First-principles data

r²SCAN predicts that tetragonal Ni9CuZn2 (P4/mmm) has an absolute value of eQV_zz/h at the zinc nucleus of 0.164 MHz and a highest nuclear quadrupole resonance frequency of zinc of 0.049 MHz.
r2SCAN+rVV10 gives triclinic C16H24Br4N2Zn (P1) a d_NN(N–H) of 1.03 angstrom, a d_NN(H–C) of 1.08 angstrom, a d_NN(N–C) of 1.35 angstrom, a NN C–C separation of 1.38 angstrom, a d_NN(H–Br) of 2.30 angstrom and a d_NN(Zn–Br) of 2.39 angstrom.
r2SCAN+U predicts that Ac4NiAl3O12 (I4/mmm) has a 3d orbital population per Ni atom (occupied states) of 8.0, an occupied Ni 3d band center relative to the valence band maximum of -3.52 eV, a 3p orbital population per Al atom (occupied states) of 0.6, an occupied Al 3p band center relative to the valence band maximum of -4.12 eV, a 6d orbital population per Ac atom (occupied states) of 1.0 and an occupied Ac 6d band center relative to the valence band maximum of -2.84 eV.
r2SCAN+rVV10 predicts that BiAs3 (Pmm2) has a computed E_g of 0.00 eV.